When monoclinic V4SO7 (#8) (large pair separation) is calculated with PBEsol, the minimum S–S separation is 4.101 Å.
We ran PBEsol on a neutral tin-on-silver antisite defect (SnAg) (site 4 of 6) in tetragonal Ag15InSn4 (#123) (40-atom cell, μi = μi(pure element)) (remark: doubtful) and found that its E_form is 0.59 eV.
When monoclinic Ge5Si2C9 (#6) is calculated with OFR2, the electronic DOS in a window of about ±0.4 eV centered on the Fermi energy is 0.145 states/eV per atom.
When a thin (110)-oriented layer of MgLaYAl (thickness ≈ 8 Å, Ce substituted for the outermost La) is calculated with PBEsol (remark: doubtful), the electronic DOS in a window of about ±0.2 eV centered on the Fermi energy is 2.220 states/eV per atom.
We ran HSE06 on orthorhombic Pt5Cu7 (#65) (remark: doubtful: it includes the strain energy of another functional's geometry) and found that its formation energy per atom is -0.13 eV/atom.
When iron on the rhodium site (FeRh) in tetragonal Mg4RhCu3 (#123) (sublattice concentration 1/4) is calculated with PET-OMat-S (machine-learned potential), the substitution energy E_sub is 2.05 eV.
When silicon on the sulfur site (SiS) in 2H-TaS2 (sublattice concentration 1/16) is calculated with rVV10, the substitution energy E_sub is 3.27 eV.
When silver on the zinc site (AgZn) in monoclinic ordered Rb2Cd0.5Zn0.5Sn (#12) (sublattice concentration 1/4) is calculated with SevenNet-l3i5+D3(BJ) (machine-learned potential), the substitution energy E_sub is 0.11 eV.
When yttrium on the magnesium site (YMg) in chalcopyrite MgSiP2 (#122) (sublattice concentration 1/10) is calculated with r2SCAN (remark: doubtful), the M_tot per cell is 0.290 μB and the maximum spin magnetic moment on a single atom is 0.047 μB.
When a neutral Cu vacancy (site 4 of 5) in LaCu10In (Pmmm) (24-atom cell, from the pure elements) is calculated with optB88-vdW (remark: doubtful: it includes the strain energy of another functional's geometry), the E_form is 0.26 eV.
We ran r2SCAN on a hexagonal TiAg2(10-11) slab (#191) (slab thickness = 8.9 Å) and found that its mean nearest-neighbour distance is 2.654 Å, its vertical distance between the film's topmost and bottommost nuclei is 7.356 Å and its minimum interatomic distance is 2.525 Å.
When a cubic PuRh3(111) slab (#221) (slab thickness = 9.1 Å) is calculated with r2SCAN (remark: doubtful), the γ_surf is 1.87 J m⁻².
We ran PBEsol on a neutral magnesium vacancy (VMg) in orthorhombic Mg2FeO4 (#70) (simulation box of 28 atoms) (remark: doubtful: it relaxed to a cell whose proportions differ from the given one's by over 8%) and found that its electronic DOS in a window of about ±0.4 eV centered on the Fermi energy is 0.403 states/eV per atom, its spin polarization ratio near the Fermi energy is 76.88 %, its M_tot per cell is 14 μB and its maximum spin magnetic moment on a single atom is 2.914 μB.
We ran r2SCAN+D3(BJ) on a free-standing 2D crystal of monoclinic ordered Hf0.5Zr0.5SeTe (#6) (4-layer stack) (remark: doubtful) and found that its CBM depth below vacuum is 5.02 eV.
We ran N12 on a neutral sulfur-on-tin antisite defect (SSn) (site 2 of 2) in trigonal TiSnS4 (#156) (36-atom cell, μi = μi(pure element)) (remark: doubtful: it includes the strain energy of another functional's geometry) and found that its E_form is 3.18 eV.
When a hexagonal FePt2(10-10) slab (#189) (slab thickness = 6.4 Å) is calculated with r2SCAN, the mean nearest-neighbour distance is 2.597 Å, the vertical distance between the film's topmost and bottommost nuclei is 4.582 Å and the minimum interatomic distance is 2.524 Å.